Relaxed structures from a DFT study of As on Ga's site near the interface of Al2O3 on As-terminated In0.5Ga0.5As(001)

They can include metastable forms and reference structures, such as a clean host or a free molecule. Learned potentials proposed many of the starting structures, and made any amorphous part.

A periodic cell (Al58As57Ga23H4In24O81), relaxed in r2SCAN:
247
Lattice="11.849 0 0 0 11.7451 0 -0.5169 -0.4714 31.2563" pbc="T T T"
As 0.926 0.744 0.239
As 7.915 2.034 0.231
As 4.08 4.714 0.178
As 8.101 7.686 0.25
As 10.679 4.859 0.389
H 5.202 5.723 0.374
As 0.695 6.529 0.497
As 3.46 9.349 0.641
As 9.605 9.623 0.604
In 0.015 2.81 1.554
In 5.647 2.947 1.63
In 5.783 8.698 1.563
Ga 2.647 11.466 1.619
Ga 8.512 11.664 1.642
Ga 2.615 5.714 1.931
Ga 9.057 5.95 1.867
In 11.696 8.604 1.922
As 4.097 1.292 3.022
As 10.112 1.293 3.007
As 7.35 4.446 3.054
As 4.208 7.172 3.2
As 7.257 10.155 3.196
As 1.395 10.144 3.327
As 1.401 4.143 3.35
As 10.163 7.271 3.552
As 7.913 2.092 3.801
Ga 2.839 2.71 4.677
Ga 2.802 8.619 4.691
In 5.627 11.611 4.658
In 11.611 11.634 4.74
In 5.741 5.733 4.765
Ga 8.647 8.737 4.761
In 11.642 5.575 4.915
As 7.329 1.314 6.117
As 9.878 4.12 6.106
As 1.416 1.344 6.18
As 4.164 4.2 6.17
As 1.455 7.164 6.172
As 7.339 7.224 6.21
As 4.108 10.122 6.173
As 10.055 10.155 6.21
In 11.634 2.906 7.585
Ga 2.808 5.713 7.626
Ga 8.812 5.726 7.602
In 11.702 8.653 7.639
Ga 2.767 11.605 7.641
Ga 8.765 -0.099 7.655
In 5.796 2.839 7.668
In 5.747 8.701 7.664
As 4.186 1.313 9.095
As 10.117 1.361 9.09
As 1.438 4.276 9.094
As 7.38 4.326 9.113
As 4.158 7.179 9.087
As 10.07 7.231 9.123
As 1.432 10.137 9.119
As 7.356 10.201 9.099
Ga 2.813 2.813 10.536
Ga 8.737 2.82 10.53
In -0.168 -0.123 10.571
In 5.777 -0.121 10.624
In 5.73 5.738 10.595
In 11.653 5.717 10.562
Ga 2.792 8.623 10.555
Ga 8.721 8.728 10.58
As 1.418 1.393 12.001
As 7.387 1.417 12.038
As 1.387 7.181 12.023
As 7.326 7.241 12.021
As 4.2 10.056 12.003
As 4.145 4.248 12.072
As 10.093 4.215 12.055
As 10.098 10.182 12.066
Ga 2.811 -0.152 13.313
Ga 8.678 5.72 13.411
Ga 8.779 -0.007 13.498
Ga 2.691 5.678 13.494
In -0.171 8.662 13.523
In -0.147 2.798 13.606
In 5.812 2.851 13.572
In 5.769 8.646 13.612
As 4.154 1.252 14.797
As 1.444 10.259 14.83
As 4.021 7.121 14.947
As 9.985 7.148 14.884
As 7.432 10.28 14.901
As 1.403 4.255 15.15
As 7.335 4.432 15.064
As 10.145 1.351 15.155
Ga 8.8 8.79 16.326
Ga 2.861 8.864 16.286
In 5.638 -0.198 16.374
Ga 2.792 2.526 16.413
Ga 8.713 2.94 16.468
In 11.538 5.789 16.492
In -0.079 -0.228 16.625
In 5.531 5.723 16.589
As 0.769 7.977 17.513
As 6.595 7.979 17.514
H 8.43 0.335 17.737
As 2.13 0.591 17.793
As 7.325 1.375 17.76
As 4.566 3.514 17.767
As 10.658 9.469 17.942
As 4.682 9.61 17.876
As 9.984 4.516 18.243
H 1.096 7.688 18.965
Al 2.997 3.96 19.434
O 9.596 -0.242 19.738
O 1.396 4.671 19.744
O 6.871 5.897 19.821
Al -0.177 3.753 19.855
Al 6.913 7.847 19.907
O -0.013 1.965 19.96
Al 8.627 5.712 19.967
Al 1.566 1.066 20.082
Al 7.456 1.752 20.184
O 6.933 9.617 20.191
O 4.505 0.367 20.313
O 8.766 7.486 20.397
Al 10.393 1.053 20.493
O 9.126 2.338 20.517
Al 8.32 10.674 20.514
O 3.81 5.17 20.556
Al 5.61 10.826 20.602
Al 4.491 1.981 20.75
O 2.73 2.512 20.658
O 6.093 2.807 20.702
O 7.113 0.174 20.938
Al 5.466 5.75 20.87
Al 2.119 5.849 21.033
O 5.445 7.517 21.081
O 1.134 -0.109 21.283
O 2.623 7.527 21.397
O 11.135 3.871 21.583
O 8.732 4.962 21.598
O 0.374 6.398 21.589
Al 9.839 8.248 21.652
O -0.314 8.902 21.835
O 9.12 9.873 21.876
Al 9.327 3.328 22.01
Al 4.134 8.323 22
O 4.723 10.04 22.001
O 10.489 0.739 22.273
O 6.23 5.135 22.402
Al 1.071 7.861 22.378
Al 0.645 10.409 22.365
O 4.406 2.664 22.491
Al 6.171 3.334 22.456
O 1.974 4.77 22.493
O 7.787 2.555 22.641
Al 0.173 4.997 22.619
Al 2.7 3.201 22.723
Al 7.916 5.904 22.913
O 9.282 7.166 22.983
O 1.926 9.403 23.026
Al 9.729 10.853 23.211
Al 11.402 1.844 23.329
O 1.229 2.422 23.296
Al 4.784 10.978 23.564
O 5.88 0.746 23.735
O 10.092 3.001 23.668
O 4.094 7.718 23.706
O 11.403 10.728 23.815
O 8.462 0.022 24.003
Al 7.462 1.479 24.005
O 3.522 0.514 24.104
O 1.225 7.3 24.077
O 7.083 7.065 24.218
O 6.106 3.15 24.306
O 11.432 5.174 24.306
Al 4.623 1.941 24.42
O 8.303 4.856 24.378
O 6.125 10.007 24.358
O 9.051 9.438 24.526
O 3.21 3.295 24.603
Al 8.802 7.717 24.618
Al 2.574 8.566 24.553
Al 5.386 7.183 24.771
O 3.758 9.967 24.838
Al 9.948 4.296 24.892
O -0.045 1.396 25.008
Al 7.706 10.445 24.951
Al 6.67 4.625 25.1
Al 1.515 2.387 25.197
O 5.107 5.478 25.256
Al 0.81 6.08 25.306
Al -0.141 -0.292 25.395
Al 3.009 -0.301 25.66
O 7.887 1.657 25.799
Al 3.593 4.61 25.792
O 2.467 5.894 25.926
O 1.345 10.734 25.934
O 9.558 6.958 25.955
Al 5.309 9.844 25.978
O 4.927 1.961 26.248
O 0.963 3.679 26.226
O 2.443 1.297 26.271
O 5.318 8.086 26.305
O 2.229 8.43 26.313
O 9.848 3.449 26.437
O 10.306 0.025 26.476
Al 9.518 1.656 26.587
O 7.1 10.248 26.587
O 6.806 4.082 26.746
Al 6.542 2.318 26.752
O 0.29 6.701 26.889
O 4.401 11.102 26.87
Al 10.582 7.533 27.235
O 11.136 9.235 27.261
Al 1.131 9.543 27.337
O 3.499 3.846 27.435
Al 3.487 2.027 27.522
Al 2.134 6.97 27.465
Al 1.086 3.647 27.964
Al 5.196 7.607 28.037
Al 10.612 10.808 27.985
O 3.823 6.516 28.236
Al 9.679 3.695 28.287
Al 6.74 4.829 28.342
Al 7.676 10.004 28.253
O 9.366 1.919 28.359
O 6.883 2.009 28.418
O 6.576 6.565 28.412
O 8.384 8.448 28.372
O 0.45 11.117 28.377
O 1.836 2.121 28.607
Al 4.735 11.204 28.636
O 11.338 4.089 28.676
O 1.666 5.284 28.684
O 1.763 8.431 28.656
O 9.036 11.099 28.716
O 8.45 4.893 28.755
O 10.332 6.74 28.827
O 4.69 9.144 28.777
O 4.435 1.324 28.886
Al 3.599 4.881 28.959
O 6.53 11.16 29.002
Al 8.427 6.837 29.085
Al 7.988 0.795 29.194
O 5.405 4.082 29.21
O 2.959 11.024 29.181
Al 1.538 0.45 29.344
Al -0.1 5.714 29.354
Al 3.046 9.26 29.584
Al 5.649 2.338 29.689
H 9.538 9.336 30.436

A periodic cell (Al58As57Ga23H4In24O81, charge -2), relaxed in r2SCAN:
247
Lattice="11.849 0 0 0 11.7451 0 -0.5169 -0.4714 31.2563" pbc="T T T"
As 3.925 4.657 0.024
As 0.997 0.645 0.275
As 8.195 7.638 0.267
As 8.682 1.667 0.41
As 10.67 4.736 0.386
H 5.212 5.375 0.358
As 0.669 6.416 0.486
As 3.58 9.365 0.616
As 9.795 9.479 0.628
In 6.229 2.548 1.204
In 11.8 2.66 1.565
In 5.891 8.651 1.555
Ga 2.814 11.486 1.633
Ga 2.647 5.627 1.837
Ga 8.884 11.473 1.786
Ga 9.095 5.863 1.869
In -0.002 8.495 1.942
As 4.362 1.305 2.902
As 7.38 4.343 2.878
As 4.254 7.1 3.137
As 7.396 10.062 3.228
As 10.303 1.188 3.27
As 1.466 4.039 3.289
As 1.524 10.091 3.319
As 10.254 7.176 3.544
As 8.086 2.07 3.845
Ga 3.006 2.654 4.563
In 5.833 5.624 4.623
In 5.725 11.555 4.608
Ga 2.9 8.543 4.669
Ga 8.74 8.627 4.771
In 11.737 5.463 4.876
In -0.048 11.498 4.879
As 9.969 4.035 6.117
As 4.276 4.135 6.13
As 7.39 1.189 6.166
As 1.617 1.289 6.181
As 1.532 7.078 6.154
As 7.405 7.091 6.173
As 4.218 10.05 6.153
As 10.131 10.045 6.259
In -0.105 2.795 7.546
In 5.869 2.733 7.643
Ga 2.896 5.628 7.588
Ga 8.881 5.643 7.593
In -0.069 8.54 7.646
In 5.834 8.598 7.62
Ga 2.902 11.531 7.645
Ga 8.804 11.548 7.671
As 4.263 1.256 9.135
As 10.189 1.283 9.08
As 1.513 4.198 9.082
As 7.437 4.244 9.107
As 4.223 7.11 9.076
As 10.129 7.145 9.145
As 1.51 10.065 9.107
As 7.416 10.084 9.121
Ga 2.865 2.744 10.542
Ga 8.805 2.751 10.513
In -0.13 5.628 10.549
Ga 2.856 8.556 10.542
In 5.788 5.664 10.575
Ga 8.776 8.642 10.593
In -0.102 11.546 10.551
In 5.85 11.544 10.62
As 1.456 1.331 12.011
As 7.446 1.356 12.04
As 1.437 7.115 12.019
As 7.365 7.167 12.035
As 4.246 10.001 12.013
As 4.188 4.197 12.079
As 10.142 4.152 12.064
As 10.148 10.128 12.069
Ga 2.851 11.54 13.317
Ga 8.718 5.657 13.413
Ga 8.831 -0.057 13.499
Ga 2.731 5.624 13.498
In -0.124 8.604 13.507
In -0.112 2.735 13.612
In 5.854 2.792 13.557
In 5.808 8.587 13.609
As 4.18 1.216 14.805
As 1.468 10.213 14.833
As 10.015 7.108 14.88
As 7.467 10.237 14.9
As 4.048 7.077 14.959
As 7.356 4.385 15.069
As 10.167 1.314 15.18
As 1.426 4.207 15.163
Ga 2.883 8.825 16.282
Ga 8.83 8.75 16.325
In 5.67 -0.238 16.362
Ga 2.809 2.479 16.426
Ga 8.724 2.91 16.481
In 11.555 5.754 16.494
In 5.561 5.688 16.597
In -0.057 11.476 16.628
As 0.784 7.944 17.523
As 6.609 7.963 17.518
H 8.425 0.324 17.776
As 2.13 0.56 17.82
As 7.319 1.361 17.773
As 4.553 3.501 17.799
As 4.687 9.589 17.869
As 10.674 9.434 17.952
As 9.95 4.545 18.257
H 1.109 7.652 18.976
Al 2.963 3.996 19.43
O 9.588 -0.218 19.749
O 1.362 4.707 19.733
O 6.846 5.933 19.839
Al -0.212 3.789 19.859
Al 6.888 7.886 19.914
O -0.046 2.002 19.951
Al 8.6 5.751 19.994
Al 1.53 1.099 20.086
Al 7.427 1.783 20.194
O 6.91 9.659 20.191
O 4.501 0.414 20.315
O 8.736 7.53 20.412
Al 10.365 1.09 20.504
O 9.09 2.372 20.53
O 3.774 5.222 20.538
Al 8.301 10.713 20.524
O 2.693 2.545 20.635
Al 5.596 10.872 20.624
Al 4.463 2.038 20.729
O 6.079 2.847 20.704
Al 5.431 5.795 20.875
O 7.098 0.209 20.959
Al 2.082 5.901 21.015
O 5.411 7.564 21.076
O 1.079 -0.062 21.295
O 2.59 7.58 21.382
O 11.099 3.909 21.581
O 8.698 5.007 21.628
O 0.337 6.448 21.559
Al 9.797 8.299 21.675
O -0.358 8.949 21.835
O 9.079 9.926 21.9
Al 9.28 3.362 22.027
Al 4.1 8.37 22
O 4.69 10.089 22.006
O 10.45 0.793 22.282
O 6.185 5.178 22.401
Al 1.035 7.912 22.36
Al 0.582 10.459 22.383
O 4.369 2.732 22.465
Al 6.133 3.377 22.46
O 1.939 4.831 22.477
Al 0.132 5.053 22.603
O 7.747 2.598 22.669
Al 2.676 3.268 22.731
Al 7.864 5.95 22.943
O 9.24 7.22 22.999
O 1.877 9.454 23.019
Al 11.367 1.907 23.322
O 1.191 2.501 23.275
Al 9.659 10.914 23.252
Al 4.735 11.039 23.573
O 10.051 3.052 23.674
O 4.053 7.759 23.698
O 5.824 0.805 23.757
O 11.341 10.773 23.831
O 1.187 7.337 24.043
O 8.415 0.12 24.05
O 3.475 0.582 24.102
Al 7.382 1.566 24.078
O 7.031 7.144 24.182
O 6.065 3.187 24.306
O 11.363 5.239 24.274
O 8.243 4.904 24.41
O 6.078 10.081 24.364
Al 4.582 1.999 24.468
Al 2.525 8.612 24.548
O 8.979 9.522 24.528
O 3.182 3.366 24.595
Al 8.73 7.798 24.618
Al 5.345 7.215 24.765
O 3.702 10.024 24.824
Al 9.905 4.339 24.902
O -0.058 1.446 24.979
Al 7.643 10.534 24.985
Al 1.464 2.462 25.175
Al 6.635 4.611 25.167
O 5.093 5.51 25.282
Al 0.768 6.112 25.275
Al -0.193 -0.222 25.406
Al 2.955 -0.235 25.654
Al 3.544 4.679 25.806
O 7.75 1.673 25.909
O 2.435 5.979 25.878
O 1.298 10.813 25.935
O 9.46 7.047 25.965
Al 5.25 9.898 25.982
O 2.394 1.379 26.24
O 0.894 3.789 26.158
O 4.873 2.075 26.296
O 5.272 8.137 26.274
O 2.164 8.511 26.299
O 9.78 3.484 26.437
O 10.252 0.115 26.47
Al 9.408 1.707 26.636
O 7.025 10.294 26.605
O 6.783 4.089 26.807
O 0.224 6.792 26.805
O 4.357 11.189 26.839
Al 6.458 2.339 26.968
Al 10.536 7.604 27.209
O 11.077 9.311 27.233
Al 1.073 9.628 27.342
O 3.329 3.932 27.441
Al 2.057 7.047 27.441
Al 3.372 2.116 27.53
Al 1.051 3.757 27.911
Al 5.151 7.674 28.011
Al 10.537 10.871 27.978
O 3.755 6.619 28.171
Al 9.623 3.756 28.321
Al 7.599 10.082 28.28
O 9.254 2.001 28.378
Al 6.688 4.907 28.373
O 6.534 6.645 28.394
O 8.318 8.532 28.409
O 0.375 11.191 28.362
O 1.716 2.184 28.564
O 11.294 4.167 28.631
O 1.565 5.44 28.602
O 1.7 8.507 28.645
Al 4.664 11.3 28.618
O 6.76 2.133 28.683
O 4.649 9.223 28.715
O 8.961 11.172 28.675
O 8.407 4.978 28.76
O 10.302 6.819 28.803
O 4.32 1.401 28.853
Al 3.506 5.032 28.978
O 6.45 11.254 29.009
O 5.269 4.237 29.129
Al 8.393 6.911 29.091
O 2.891 11.069 29.13
Al 1.474 0.507 29.347
Al 7.917 0.847 29.315
Al -0.152 5.78 29.353
Al 3.017 9.312 29.561
Al 5.333 2.537 29.819
H 9.64 9.339 30.461

A periodic cell (Al58As57Ga23H4In24O81, charge -2), relaxed in r2SCAN:
247
Lattice="11.849 0 0 0 11.7451 0 -0.5169 -0.4714 31.2563" pbc="T T T"
As 3.911 4.686 0.02
As 8.205 7.788 0.222
As 1.004 0.647 0.288
As 8.797 1.728 0.431
As 10.662 4.824 0.363
H 5.208 5.378 0.383
As 0.669 6.476 0.476
As 3.572 9.404 0.619
As 9.788 9.631 0.658
In 6.303 2.627 1.142
In 11.585 2.608 1.486
In 5.878 8.673 1.541
Ga 2.842 11.536 1.646
Ga 2.625 5.643 1.816
Ga 8.999 5.953 1.756
In -0.019 8.558 1.908
Ga 8.827 11.588 1.897
As 7.414 4.422 2.783
As 4.426 1.352 2.894
As 4.209 7.126 3.123
As 1.441 3.965 3.185
As 1.526 10.108 3.312
As 7.381 10.06 3.253
As 10.267 1.244 3.446
As 10.215 7.191 3.47
Ga 3.021 2.674 4.525
In 5.817 5.598 4.479
In 5.744 11.583 4.601
As 8.666 2.692 4.704
In -0.055 5.501 4.677
Ga 2.88 8.55 4.653
Ga 8.753 8.614 4.782
In -0.051 11.463 4.885
As 1.661 1.235 6.146
As 4.32 4.115 6.091
As 1.528 7.035 6.133
As 7.357 7.055 6.113
As 4.234 10.044 6.137
As 10.15 4.114 6.219
As 7.42 1.06 6.28
As 10.144 9.998 6.282
Ga 2.907 5.571 7.546
In -0.033 2.616 7.594
In 5.843 2.645 7.632
Ga 8.732 5.637 7.607
In -0.072 8.471 7.642
In 5.814 8.553 7.598
Ga 2.907 11.481 7.642
Ga 8.779 11.406 7.742
As 4.242 1.205 9.149
As 10.157 1.213 9.091
As 1.514 4.154 9.067
As 7.394 4.173 9.109
As 4.201 7.066 9.056
As 10.111 7.064 9.122
As 1.498 10.015 9.098
As 7.39 9.973 9.17
Ga 2.85 2.698 10.547
Ga 8.8 2.712 10.52
In -0.14 5.565 10.542
Ga 2.843 8.511 10.534
In 5.759 5.627 10.569
Ga 8.759 8.543 10.614
In -0.11 11.489 10.558
In 5.839 11.491 10.625
As 1.441 1.284 12.013
As 7.436 1.311 12.034
As 1.422 7.066 12.006
As 4.231 9.953 12.013
As 10.135 4.103 12.069
As 4.175 4.15 12.078
As 7.347 7.095 12.053
As 10.133 10.065 12.06
Ga 2.841 11.495 13.317
Ga 8.707 5.598 13.427
Ga 8.822 -0.106 13.491
Ga 2.718 5.58 13.494
In -0.132 8.557 13.502
In -0.122 2.685 13.621
In 5.846 2.749 13.557
In 5.795 8.545 13.612
As 4.17 1.177 14.802
As 1.452 10.173 14.827
As 10.005 7.068 14.873
As 7.454 10.2 14.896
As 4.033 7.034 14.953
As 7.345 4.338 15.077
As 10.152 1.268 15.181
As 1.414 4.168 15.161
Ga 8.819 8.711 16.317
Ga 2.874 8.791 16.271
Ga 2.801 2.442 16.427
In 5.661 11.475 16.364
Ga 8.714 2.867 16.49
In 11.546 5.722 16.492
In 5.551 5.657 16.597
In -0.066 11.438 16.629
As 0.776 7.912 17.519
As 6.598 7.936 17.51
H 8.413 0.287 17.791
As 2.122 0.521 17.817
As 7.309 1.327 17.788
As 4.544 3.476 17.793
As 10.661 9.397 17.944
As 4.668 9.554 17.855
As 9.941 4.527 18.256
H 1.097 7.62 18.971
Al 2.964 3.996 19.425
O 9.605 -0.217 19.747
O 1.363 4.712 19.726
O 6.846 5.937 19.835
O -0.04 2.006 19.942
Al -0.208 3.792 19.857
Al 6.89 7.892 19.908
Al 8.599 5.754 19.991
Al 1.532 1.098 20.077
Al 7.432 1.783 20.209
O 6.916 9.671 20.174
O 4.527 0.417 20.303
O 8.737 7.535 20.406
Al 10.374 1.095 20.504
O 9.096 2.375 20.529
O 3.777 5.229 20.522
Al 8.315 10.715 20.519
O 2.698 2.536 20.599
Al 5.618 10.884 20.646
Al 4.464 2.041 20.719
O 6.081 2.849 20.7
Al 5.431 5.804 20.871
O 7.119 0.209 20.98
Al 2.087 5.909 21.006
O 5.415 7.575 21.072
O 1.081 -0.057 21.293
O 2.597 7.587 21.378
O 11.104 3.915 21.579
O 8.7 5.014 21.625
O 0.342 6.455 21.552
Al 9.802 8.302 21.67
O -0.353 8.954 21.831
O 9.085 9.929 21.898
Al 9.283 3.37 22.026
Al 4.105 8.38 22
O 4.699 10.098 22.01
O 10.456 0.806 22.282
O 6.184 5.187 22.395
Al 1.041 7.918 22.356
Al 0.584 10.466 22.383
O 4.365 2.744 22.452
Al 6.131 3.386 22.456
O 1.947 4.842 22.47
Al 0.138 5.061 22.599
O 7.747 2.606 22.663
Al 2.686 3.289 22.758
Al 7.863 5.957 22.941
O 9.241 7.227 22.993
O 1.883 9.462 23.014
Al 11.37 1.921 23.322
O 1.194 2.521 23.278
Al 9.659 10.917 23.254
Al 4.739 11.05 23.578
O 10.052 3.065 23.673
O 4.058 7.77 23.698
O 5.829 0.818 23.757
O 11.342 10.78 23.83
O 8.418 0.131 24.048
O 1.193 7.345 24.039
O 3.48 0.596 24.102
Al 7.388 1.58 24.078
O 7.033 7.157 24.175
O 6.066 3.2 24.3
O 11.367 5.251 24.268
O 8.242 4.914 24.406
O 6.082 10.092 24.365
Al 4.589 2.009 24.478
Al 2.529 8.621 24.547
O 8.977 9.533 24.527
O 3.192 3.383 24.597
Al 8.732 7.808 24.612
Al 5.351 7.229 24.768
O 3.705 10.037 24.822
Al 9.907 4.357 24.901
O -0.055 1.457 24.976
Al 7.645 10.551 24.988
Al 1.461 2.476 25.178
Al 6.638 4.618 25.171
O 5.1 5.524 25.285
Al 0.773 6.121 25.274
Al -0.192 -0.211 25.404
Al 2.958 -0.222 25.655
Al 3.551 4.696 25.813
O 7.756 1.692 25.908
O 2.441 5.996 25.874
O 1.302 10.829 25.932
O 9.471 7.051 25.95
Al 5.253 9.914 25.984
O 2.399 1.395 26.235
O 0.898 3.81 26.153
O 4.88 2.093 26.298
O 5.279 8.155 26.274
O 2.169 8.525 26.296
O 9.783 3.505 26.435
O 10.252 0.133 26.465
Al 9.412 1.729 26.641
O 7.02 10.33 26.607
O 6.788 4.1 26.812
O 0.228 6.81 26.798
O 4.357 11.202 26.84
Al 6.465 2.348 26.978
Al 10.538 7.624 27.197
O 11.083 9.331 27.215
Al 1.078 9.644 27.338
O 3.323 3.947 27.444
Al 2.059 7.061 27.442
Al 3.37 2.13 27.53
Al 1.062 3.78 27.909
Al 5.152 7.694 28.012
Al 10.54 10.885 27.971
O 3.76 6.634 28.165
Al 9.63 3.784 28.326
Al 7.604 10.108 28.277
O 9.269 2.027 28.382
Al 6.691 4.93 28.375
O 6.538 6.67 28.394
O 8.341 8.56 28.358
O 0.375 11.206 28.359
Al 4.669 -0.429 28.623
O 1.713 2.197 28.559
O 11.303 4.191 28.62
O 1.568 5.465 28.599
O 1.702 8.525 28.642
O 6.775 2.134 28.689
O 4.647 9.242 28.715
O 8.968 11.196 28.669
O 4.324 1.413 28.836
O 8.411 5.009 28.756
O 10.307 6.845 28.793
Al 3.515 5.052 28.985
O 6.457 11.264 29.035
O 5.273 4.248 29.121
Al 8.401 6.952 29.073
O 2.89 11.091 29.13
Al 7.951 0.872 29.34
Al -0.152 5.803 29.348
Al 1.469 0.523 29.35
Al 3.013 9.336 29.56
Al 5.332 2.539 29.812
H 9.65 9.553 30.511

A periodic cell (Al58As57Ga23H4In24O81, charge -1, net moment 1 μB), relaxed in r2SCAN:
247
Lattice="11.849 0 0 0 11.7451 0 -0.5169 -0.4714 31.2563" pbc="T T T"
As 3.981 4.734 0.086
As 8.183 7.774 0.222
As 0.967 0.697 0.268
As 8.447 1.834 0.398
As 10.632 4.765 0.379
H 5.2 5.594 0.355
As 0.634 6.45 0.477
As 3.537 9.377 0.617
As 9.744 9.65 0.639
In 5.954 2.769 1.253
In 5.856 8.692 1.538
In 11.763 2.699 1.584
Ga 2.753 11.49 1.628
Ga 8.973 5.925 1.766
Ga 8.727 11.628 1.814
Ga 2.615 5.702 1.851
In 11.768 8.543 1.909
As 7.311 4.439 2.802
As 4.293 1.332 2.92
As 4.201 7.167 3.144
As 7.355 10.093 3.229
As 10.232 1.26 3.306
As 1.469 4.057 3.268
As 1.475 10.093 3.305
As 10.161 7.189 3.477
In 5.779 5.642 4.54
Ga 2.977 2.684 4.597
In 5.728 11.613 4.588
As 8.688 2.735 4.663
In 11.759 5.563 4.739
Ga 2.864 8.588 4.667
Ga 8.723 8.65 4.778
In 11.743 11.506 4.811
As 1.594 1.244 6.142
As 4.285 4.147 6.12
As 7.34 7.1 6.127
As 4.218 10.09 6.134
As 7.399 1.146 6.225
As 10.136 4.144 6.249
As 1.514 7.091 6.153
As 10.119 10.051 6.251
In -0.042 2.657 7.628
In 5.83 2.696 7.648
Ga 2.88 5.615 7.572
Ga 8.716 5.678 7.625
In -0.098 8.537 7.644
In 5.794 8.6 7.612
Ga 2.877 11.513 7.642
Ga 8.764 11.475 7.708
As 4.225 1.238 9.135
As 10.137 1.248 9.092
As 1.502 4.194 9.084
As 7.382 4.213 9.119
As 4.189 7.106 9.062
As 10.098 7.113 9.117
As 7.381 10.038 9.146
As 1.481 10.055 9.103
Ga 8.785 2.744 10.53
Ga 2.827 8.546 10.542
Ga 2.847 2.733 10.554
In -0.159 5.61 10.55
In 5.746 5.667 10.582
Ga 8.746 8.6 10.605
In -0.127 11.526 10.567
In 5.821 11.528 10.625
As 1.434 1.318 12.009
As 7.422 1.34 12.034
As 1.411 7.101 12.01
As 7.341 7.14 12.044
As 4.222 9.982 12.01
As 10.124 4.136 12.067
As 4.17 4.181 12.082
As 10.123 10.097 12.063
Ga 2.832 11.524 13.317
Ga 8.698 5.635 13.424
Ga 8.81 -0.077 13.495
Ga 2.709 5.611 13.496
In -0.141 8.589 13.512
In -0.128 2.718 13.62
In 5.84 2.779 13.565
In 5.787 8.575 13.615
As 4.165 1.2 14.799
As 1.45 10.2 14.829
As 10 7.092 14.877
As 7.447 10.224 14.897
As 4.029 7.06 14.953
As 7.343 4.366 15.075
As 10.151 1.293 15.174
As 1.411 4.196 15.158
Ga 8.813 8.735 16.32
Ga 2.87 8.813 16.277
In 5.654 -0.247 16.367
Ga 2.798 2.468 16.422
Ga 8.716 2.89 16.485
In 11.544 5.742 16.493
In 5.544 5.676 16.598
In -0.069 11.462 16.632
As 0.773 7.931 17.517
As 6.597 7.949 17.51
H 8.42 0.301 17.77
As 2.127 0.544 17.81
As 7.316 1.341 17.776
As 4.55 3.484 17.786
As 10.659 9.419 17.943
As 4.673 9.571 17.86
As 9.954 4.522 18.251
H 1.097 7.639 18.969
Al 2.973 3.985 19.429
O 9.601 -0.225 19.741
O 1.372 4.697 19.73
O 6.852 5.923 19.829
O -0.032 1.992 19.947
Al -0.2 3.778 19.857
Al 6.896 7.877 19.907
Al 8.606 5.74 19.983
Al 1.541 1.088 20.081
Al 7.439 1.773 20.199
O 6.92 9.654 20.174
O 4.519 0.402 20.3
O 8.745 7.519 20.401
Al 10.378 1.082 20.499
O 9.105 2.364 20.523
O 3.787 5.21 20.532
Al 8.316 10.702 20.514
O 2.707 2.532 20.631
Al 5.613 10.865 20.626
Al 4.475 2.022 20.726
O 6.086 2.838 20.697
Al 5.441 5.787 20.87
O 7.115 0.198 20.963
Al 2.095 5.889 21.015
O 5.423 7.557 21.072
O 1.096 -0.074 21.289
O 2.603 7.567 21.382
O 11.113 3.899 21.58
O 8.709 4.996 21.615
O 0.351 6.435 21.564
Al 9.812 8.286 21.662
O -0.342 8.937 21.83
O 9.094 9.913 21.889
Al 9.296 3.355 22.02
Al 4.112 8.362 21.996
O 4.703 10.081 22.001
O 10.464 0.785 22.277
O 6.198 5.171 22.396
Al 1.048 7.899 22.362
Al 0.602 10.446 22.375
O 4.383 2.714 22.465
Al 6.145 3.37 22.453
O 1.956 4.816 22.475
Al 0.15 5.038 22.605
O 7.759 2.588 22.654
Al 2.688 3.252 22.728
Al 7.879 5.941 22.931
O 9.255 7.207 22.987
O 1.895 9.442 23.016
Al 9.68 10.9 23.237
Al 11.378 1.897 23.322
O 1.203 2.487 23.278
Al 4.751 11.027 23.567
O 10.062 3.044 23.672
O 4.068 7.753 23.697
O 5.845 0.791 23.753
O 11.36 10.764 23.823
O 8.432 0.1 24.034
O 3.491 0.57 24.097
Al 7.409 1.55 24.057
O 1.201 7.33 24.051
O 7.05 7.131 24.185
O 6.08 3.181 24.299
O 11.388 5.224 24.28
O 8.26 4.896 24.397
O 6.093 10.06 24.354
Al 4.6 1.987 24.452
Al 2.543 8.603 24.544
O 9.001 9.504 24.523
O 3.196 3.352 24.593
Al 8.755 7.781 24.61
Al 5.363 7.216 24.763
O 3.719 10.016 24.822
Al 9.918 4.338 24.898
O -0.052 1.44 24.984
Al 7.661 10.516 24.966
Al 6.647 4.617 25.146
Al 1.48 2.449 25.177
O 5.102 5.51 25.271
Al 0.783 6.108 25.283
Al -0.178 -0.235 25.397
Al 2.972 -0.246 25.65
Al 3.563 4.668 25.795
O 7.795 1.679 25.88
O 2.449 5.964 25.89
O 9.503 7.02 25.945
O 1.313 10.801 25.931
Al 5.268 9.893 25.973
O 2.411 1.364 26.242
O 0.92 3.768 26.174
O 4.897 2.047 26.281
O 5.287 8.134 26.279
O 2.188 8.497 26.297
O 9.802 3.488 26.438
O 10.271 0.1 26.47
Al 9.446 1.706 26.623
O 7.043 10.305 26.592
O 6.791 4.094 26.79
O 0.248 6.774 26.831
O 4.367 11.17 26.845
Al 6.49 2.337 26.912
Al 10.55 7.599 27.206
O 11.101 9.302 27.226
Al 1.093 9.612 27.332
O 3.388 3.915 27.433
Al 2.085 7.036 27.442
Al 3.408 2.098 27.518
Al 1.062 3.734 27.922
Al 5.164 7.671 28.014
Al 10.564 10.861 27.974
O 3.779 6.601 28.189
Al 9.641 3.755 28.315
O 8.365 8.529 28.347
Al 7.629 10.078 28.258
O 9.294 1.991 28.374
Al 6.707 4.909 28.358
O 6.552 6.646 28.394
O 0.399 11.178 28.366
O 6.807 2.11 28.62
O 1.755 2.177 28.573
O 11.311 4.161 28.637
O 1.604 5.402 28.623
O 1.72 8.496 28.642
Al 4.689 11.278 28.618
O 4.659 9.215 28.73
O 8.991 11.164 28.688
O 8.422 4.977 28.755
O 10.315 6.814 28.801
O 4.359 1.389 28.851
Al 3.536 4.994 28.959
O 6.479 11.236 29.008
O 5.311 4.212 29.148
Al 8.41 6.924 29.069
O 2.913 11.074 29.147
Al 1.491 0.503 29.343
Al 7.96 0.843 29.294
Al -0.131 5.78 29.334
Al 3.023 9.314 29.561
Al 5.43 2.49 29.762
H 9.643 9.499 30.485
